Cu3Pd [R-3m] | DFT-r2SCAN | calculated band gap: 0.00 eV; vs measured: Cu3Pd (Fm-3m): band gap = 0 eV (a metal, no gap)
LaAuInGa2 [Imm2] | BLYP | calculated band gap: 0.00 eV
ordered Hg0.2Cd0.8S0.4Se0.6 [R3m] | HISS+SOC | calculated band gap: 1.40 eV
NaRa2O6Br [Fm-3m] | DFT-HSE06 | calculated band gap: 2.86 eV